Computed values

formula & symmetry & method & enthalpy of formation [eV atom⁻¹] \\
\hline
ReTiSi & P6̄2m & DFT-r2SCAN & -0.79 \\
Rh₂Y₂Sb & Immm & DFT-r2SCAN & -0.98 \\
AmTl₂P₄O₁₂ & I4̄ & DFT-r2SCAN & -2.29 \\
Cs2CrPu2Se6 & C2/m & r2SCAN+rVV10 & -1.49 \\
ScGeNbO₆ & P4₂nm & DFT-r2SCAN & -2.78 \\
ScAuBaTe₂Se & Cmcm & r2SCAN+rVV10 & -1.39 \\
La3Zn11 & Immm & DFT-r2SCAN & -0.35 \\
UPdPbO₆ & P3̄1c & DFT-r2SCAN & -1.88 \\